Simulation summary

With r2SCAN+rVV10, we obtain for the (111) surface of Ta4Ga2N (Pbam) a work function Φ of 4.1 eV. With DFT-r2SCAN, we obtain for a (01-18) slab of rhombohedral Nd2Ga2Te (neodymium gallium telluride) (No. 166) a work function Φ of 3.8 eV. With DFT-r2SCAN, we obtain for the (510) surface of Ca3Ni4Ge4 (Immm) (no spin) a work function Φ of 3.2 eV. With DFT-r2SCAN, we obtain for a (001)-oriented tetragonal intermetallic Ti3Re2Pt surface (No. 123) a work function Φ of 4.0 eV. Calculations on a (112)-oriented orthorhombic intermetallic MgNiAl4 surface (No. 63) (non-spin-polarized) with DFT-r2SCAN yield a work function Φ of 4.2 eV. Calculations on the (010) surface of ScC (Pnma) with DFT-r2SCAN yield a work function Φ of 3.7 eV. Calculations on the (11-21) surface of CaPt5 (P6/mmm) with DFT-r2SCAN yield a work function Φ of 4.9 eV. With r2SCAN+rVV10, we obtain for a (01-15) slab of rhombohedral PbInTe2 (lead indium telluride) (No. 166) a work function Φ of 4.3 eV.